DFT results

Sr₃Ag₂As₄ (C2/m) by r2SCAN+rVV10 → E_f -0.85 eV/atom